DFT results

With DFT (LDA), we obtain for ScNiO3 (space group P4mm) an energy of formation of -2.15 eV/atom.
With PET-MAD-S 1.6 (machine-learned potential), we obtain for In₅AlP₂As₄ (space group Pm, #6) an energy of formation of -0.41 eV/atom.
Calculations on B₃Al₂NP₄ (space group Cm, #8) with PET-OMAD-S (machine-learned potential) yield an energy of formation of -0.19 eV/atom.
With r²SCAN+rVV10, we obtain for CuInSn₂ (space group P6̄m2, #187) (remark: doubtful: it includes the strain energy of another functional's geometry) an energy of formation of 0.06 eV/atom.